First-principles data

the reaction H2* → 2 H* on Si-terminated tetragonal MoSi2(112) precovered with 14.5 O per nm², 1.24 nm² cell
functional: r2SCAN+rVV10//rev-vdW-DF2
remark: the same calculation in rev-vdW-DF2 missed its lab check on clean surfaces' barriers; the surface itself rearranges; the layer has a lower arrangement that the search missed; may include a further rebuilding of the surface
intrinsic activation energy of the surface step, from the adsorbed reactant: 1.18 eV
E_TS − E(separately adsorbed products): 2.23 eV

cyclo[CH(SiCl2)CHCHCHCH]* → Cp(ads) + SiCl2* on the Co/Si-terminated (110) surface of CoSi2
functional: r2SCAN+rVV10//rev-vdW-DF2
remark: the same calculation in rev-vdW-DF2 missed its lab check; the saddle has no imaginary mode on a rigid slab
intrinsic activation energy of the surface step, from the adsorbed reactant: 0.84 eV

bond cleavage in SiI2N(CH3)2* to yield N(CH3)2* and SiI2* on the Si-terminated TiSi(210) slab (bulk cell with b < c < a)
functional: optB88-vdW//rev-vdW-DF2
remark: the same calculation in rev-vdW-DF2 missed its lab check; the barrier may be too low, as DFT didn't follow the whole path
intrinsic activation energy of the surface step, from the adsorbed reactant: 1.46 eV

dissociation of adsorbed SiH2Cl2 into SiH2Cl* and Cl* on Si-terminated Mo5Si3(110)
functional: RPBE//rev-vdW-DF2
remark: it probably has a faster way to split
intrinsic activation energy of the surface step, from the adsorbed reactant: 1.19 eV
saddle-point energy with respect to the gaseous reactant: 0.72 eV

dissociation of adsorbed SiH2OC(CH3)(CHC(CH3)(O)) into acac* and SiH2* on Co(0001), acac: acetylacetonate
functional: optB88-vdW//rev-vdW-DF2
remark: the same calculation in rev-vdW-DF2 missed its lab check; the saddle has no imaginary mode on a rigid slab; the barrier may be far too high, as the path may not begin at the reactant's lowest pose
intrinsic activation energy of the surface step, from the adsorbed reactant: 0.74 eV

the reaction N(CH3)2* → CH3NCH2* + H* on Al/Ir-terminated IrAl(110)
functional: r2SCAN+rVV10//rev-vdW-DF2
remark: the same calculation in rev-vdW-DF2 missed its lab check
intrinsic activation energy of the surface step, from the adsorbed reactant: 0.30 eV

the reaction AlH2(Me-amd)* → AlH2* + Me-amd* on Rh(111), Me-amd: N,N'-dimethylacetamidinate
functional: r2SCAN+rVV10//rev-vdW-DF2
remark: the same calculation in rev-vdW-DF2 missed its lab check; a bond is so stretched that an adsorbate may be little more than its pieces; the slab's lower magnetic state isn't used
intrinsic activation energy of the surface step, from the adsorbed reactant: 0.70 eV

splitting of chemisorbed SiHBr into adsorbed SiH and a bromine adatom on Si-terminated C54-type TiSi2(111)
functional: optB88-vdW//rev-vdW-DF2
remark: the same calculation in rev-vdW-DF2 missed its lab check
intrinsic activation energy of the surface step, from the adsorbed reactant: 0.49 eV